Computed values

According to DFT (r2SCAN), tetragonal Sr2Pt4ZnGa3 (P-4m2) has an ε″ (interband, 3 eV) of 8.2 and an ε″ (interband, 5 eV) of 4.3.